Compound & Symmetry & Theory & Remark & Density of states within about 0.4 eV of the Fermi level [states/eV per atom] \\
\hline
Ti6NiAg3Al2 & I4mm & GAM & - & 1.145 \\
Hf₃B₂Bi & P6₃/mmc, No. 194 & HSE06 & doubtful & 0.303 \\